First-principles data

## SnHf2NaB3 (P-3m1, trigonal)
r²SCAN results
density: 8.43 g/cm³
energy above competing phases: 76 meV/atom
cohesive energy: 5.82 eV/atom
states at Fermi level: 0.17 per eV per atom

## Ti2Hf2CaN5 (C2/m, monoclinic)
r²SCAN results
density: 8.38 g/cm³
energy above competing phases: 107 meV/atom
cohesive energy: 6.60 eV/atom
states at Fermi level: 0.29 per eV per atom

## SnSb2I2 (P-3m1, trigonal)
r²SCAN+rVV10 results
density: 5.38 g/cm³
energy above competing phases: 57 meV/atom
cohesive energy: 2.65 eV/atom

## WSnKCs4O3F9 (Pm, monoclinic)
r²SCAN results
density: 4.72 g/cm³
energy above competing phases: 21 meV/atom
cohesive energy: 4.52 eV/atom

## IrCu (P4/nmm)
r²SCAN results
density: 16.50 g/cm³
energy above competing phases: 23 meV/atom
cohesive energy: 5.47 eV/atom
states at Fermi level: 0.53 per eV per atom

## Pt2W2Ti2C3 (P-3m1, trigonal)
r²SCAN results
density: 13.60 g/cm³
cohesive energy: 7.10 eV/atom
states at Fermi level: 0.524 per eV per atom

## W2Ta5C5 (P4/nmm, tetragonal)
r²SCAN results
density: 15.42 g/cm³
energy above competing phases: 1 meV/atom
cohesive energy: 8.39 eV/atom
states at Fermi level: 0.23 per eV per atom

## V2InFeO8 (Pnnm, orthorhombic)
r²SCAN+U results
density: 4.34 g/cm³
energy above competing phases: 10 meV/atom